DFT results

Formula  Symmetry  System  Functional  Remark  Result
TaInO4  Cmcm  -  TPSS  -  calculated smallest valence-to-conduction band gap at the same k-point 3.373 eV
Ba3C  Cmme  -  r2SCAN+SOC  doubtful: it includes the strain energy of another functional's geometry  enthalpy of formation 0.47 eV/atom
Co4Mn3Si  I4/mmm  -  r2SCAN+rVV10  -  density of states within about 0.2 eV of the Fermi energy 0.513 states/eV per atom; degree of spin polarisation around EF 94.05 %; max. atomic spin moment ms 3.179 μ_B
InRhU  P-62m  +1% (0001) biaxial strain  DFT-PBEsol  -  atomic volume 20.2 Å3/atom
WHfZr4N6  C2/m  -  hybrid DFT (HSE06)  -  enthalpy of formation -1.25 eV/atom
AuCsF6  R-3  -  optB86b-vdW  -  calculated smallest valence-to-conduction band gap at the same k-point 2.583 eV
MoHfSi3C5  P3m1  -  PET-MAD-S 1.6 (machine-learned potential)  without LO-TO splitting  highest-frequency Γ mode without LO–TO splitting 901 1/cm
Zr3S3Se2Te  P3m1  +0.8% (0001) biaxial strain  r2SCAN+D3(BJ)  -  lattice parameter a 3.780 Å; cell length c 18.31 Å; crystal density 4.804 g/cm3; mean nearest-neighbour (NN) spacing 2.647 Å; minimum first-shell distance around Se 2.659 Å; d_max from Se to its first coordination shell 2.706 Å
Cd4CuPd5  P4/mmm  +3% [110] uniaxial strain  DFT-PBEsol  -  calculated Eg 0.00 eV
ZnSiPSb  Cc  lattice fixed to that of ZnSiPAs  DFT (LDA)  -  harmonic average of the effective mass of holes over crystal directions 0.200 m_e
MgZnCo4S8  F-43m  -2% biaxial strain in the (111) plane  GW (G₀W₀@r2SCAN)  doubtful: the k-points may have missed a band edge, or a crossing of bands  calculated Eg 1.46 eV
KAgRuCl6  P312  -  DFT-PBEsol  doubtful: so small a gap may close between the k-points  calculated Eg 0.05 eV
V2RbCsN4  F-43m  -3.6% (001) biaxial strain  DFT (r2SCAN)  -  ΔE vs. the undeformed cell 19.95 meV atom⁻¹; mean biaxial stress (tension positive) -4.894 GPa
YC  Fm-3m  -  HISS+SOC  -  atomic volume 16.3 Å3/atom
Ba3Sr3Zn2CdGe3  Imm2  -  DFT (r2SCAN)  -  calculated Eg 0.00 eV
GaAg2Ca3  P4/mmm  -  DFT-PBEsol  -  density of states within about 0.2 eV of the Fermi energy 0.609 states/eV per atom